Computed values

At the r²SCAN level, Ag2SiO3 (silver metasilicate) (P212121, #19) (remark: signs depend on the cell's orientation) shows a d14 coefficient for second-harmonic generation of 0.25 pm/V. At the r²SCAN level, Tb(HCO2)3 (R3m) (remark: signs depend on the cell's orientation) shows a d22 coefficient for second-harmonic generation of 2.12 pm/V, a d33 coefficient for second-harmonic generation of -0.57 pm/V and a d31 coefficient for second-harmonic generation of -0.18 pm/V.